First-principles data

amorphous InGaZnO4, O atom (bonded to 1 In, 1 Ga and 2 Zn; 3.05 Å from the defect) at interstitial H (charge -1; as H on metal; nearest metals Zn at 1.6 Å, Zn at 1.8 Å, Ga at 2.6 Å, Zn at 2.7 Å and In at 3.2 Å); r2SCAN meta-GGA (remark: not checked against measurements; a learned potential made the glass; usually not the lowest form at this charge; without the cell's charged background, about 0.2 eV higher per unit of positive charge; with the core hole its sign may differ); initial-state ΔBE(O 1s) vs. the O mean in the defect-free film 0.03 eV; initial-state O 1s core-level shift (CLS) from the same atom's binding energy in the pristine structure 0.01 eV